[PET-OMat-S (machine-learned potential)] RbAuC2N2 (space group R-3), +0.8% biaxial strain in the (0001) plane: elastic strain energy = 0.072 meV atom⁻¹, mean in-plane stress σ_∥ (positive = tensile) = 0.057 GPa
[PBE] wurtzite CuI (space group P63mc), +2% uniaxial strain along [0001]: elastic strain energy = 1.965 meV atom⁻¹, uniaxial tensile stress (negative in compression) = 1.197 GPa
[GFN1-xTB (tight binding)] Sn3Ge2 (space group P4/mbm), -0.5% uniaxial strain along [110]: elastic strain energy = 0.107 meV atom⁻¹, uniaxial tensile stress (negative in compression) = -0.388 GPa
[MACE-MPA-0 (machine-learned potential)] ScCdInO4 (space group Imma), +3% uniaxial strain along [100], other dimensions held: elastic strain energy = 8.056 meV atom⁻¹, uniaxial tensile stress (negative in compression) = 6.008 GPa
[r²SCAN] rhombohedral NaTaN2 (space group R-3m, rhombohedral), +4.5% biaxial strain in (0001), no Poisson relaxation: elastic strain energy = 72.61 meV atom⁻¹, mean in-plane stress σ_∥ (positive = tensile) = 19.79 GPa
[PET-MAD-S 1.6 (machine-learned potential)] monoclinic Ti2SiGe (space group C2/m, monoclinic), +2% equibiaxial strain in (001): elastic strain energy = 8.136 meV atom⁻¹, mean in-plane stress σ_∥ (positive = tensile) = 4.161 GPa
[GFN1-xTB (tight binding)] TiO2(B), +0.75% equibiaxial strain in (100): elastic strain energy = 0.910 meV atom⁻¹, mean in-plane stress σ_∥ (positive = tensile) = 1.804 GPa
[PET-OMat-S (machine-learned potential)] layered perovskite Sr2RuO4 (space group I4/mmm), +1% biaxial strain in the (100) plane: elastic strain energy = 1.918 meV atom⁻¹, mean in-plane stress σ_∥ (positive = tensile) = 2.213 GPa